Simulation summary

Calculations on CF on bare TiO₂ anatase (101) (intact molecule, surface coverage 0.86 nm^-2) with r2SCAN+rVV10 (remark: a self-trapped state could be lower; the gap nearly closes, so it's sensitive to the cell and method; at best metastable, as a reacted form is lower in r2SCAN+rVV10; a bond of the surface opens) yield a d_min(C_ads-Ti_surf) of 2.31 Å, a d_min(C_ads-O_surf) of 1.23 Å and a largest C-F bond length change, adsorbed minus free molecule of 0.066 Å.

With rev-vdW-DF2, we obtain for CHCHC on the mixed silicon/titanium-terminated Ti₅Si₃ (0001) surface (remark: the program warned about an electronic state) a d_min(C–Ti), adsorbate C to surface Ti of 1.94 Å, a d_min(C–Si), adsorbate C to surface Si of 1.89 Å, a C–C bond length in the adsorbate of 1.41 Å and a r(C–H) within the adsorbate of 1.10 Å.